Computed values

DSH run on Ga₂MoWO₈F₂ in No. 115, uniaxial strain ∥ [100]: +1.6%, transverse dimensions constant finished: calculated band gap = 6.6 eV